r2SCAN+rVV10 gives the reaction Te-O + HF → Te-F + H-O of one molecule with one Te-O bond in non-crystalline TeO2 (reactant state with the molecule at the site, one scissile bond of 1.89 Å picked for a low-energy TS, attacked Te centre bearing 4 O, departing O bearing 2 Te at 107° to the scissile bond) (remark: a learned potential made the glass) a d(Te–O) between the attacked and leaving atoms of 1.89 Å, a distance from the molecule-derived F to the attacked Te site of 2.74 Å, an internuclear distance r from the transferred H to the F of the attacking molecule of 1.18 Å and an O(leaving)–H(transferred) distance of 3.70 Å.